compound & case & method & remark & electron-impact TICS at 10 eV [Å²] & electron-impact TICS at 12 eV [Å²] & electron-impact TICS at 15 eV [Å²] & electron-impact TICS at 20 eV [Å²] & electron-impact TICS at 30 eV [Å²] & electron-impact TICS at 50 eV [Å²] \\
\hline
gaseous InH2(SMe) & name: dihydrido(methanethiolato)indium & binary-encounter-Bethe (BEB) theory on G0W0 levels//ωB97X-D3(BJ) & not checked against measurements & 0.223 & 1.14 & 2.85 & 5.77 & 9.50 & 12.2 \\
gaseous P(iPr)Cl2 & name: dichloro(isopropyl)phosphine & binary-encounter-Bethe (BEB) theory on G0W0 levels//ωB97X-D3(BJ) & not checked against measurements & 0.0714 & 0.519 & 2.64 & 7.20 & 13.5 & 18.4 \\